Simulation summary

the reaction ZrCp2Cl2* + H* → ZrCp2Cl* + HCl* on Si-terminated ZrSi2(021) (axes c < a < b)
functional: optB88-vdW//rev-vdW-DF2
remark: this method puts whole depositions too far uphill
reaction energy relative to isolated adsorbed species, without coadsorbate interactions: 1.71 eV

amorphous La2Si2O7, reaction La-O + NH3 → La-NH2 + H-O of one molecule with one La-O bond, at one 2.16 Å bond picked for a low transition state and for a low product, with the attacked La bonded to 6 O, and the leaving O to 3 La at angles of 127° and 138° to the bond
functional: r2SCAN+rVV10
remark: this method missed its lab check on reaction energies; a learned potential made the glass; other bonds change too; the search is unsure in glasses with a metal; the attacked bond doesn't fully break
net reaction energy E_rxn (reference: molecule in vacuum and empty glass matrix, negative values favorable): -0.38 eV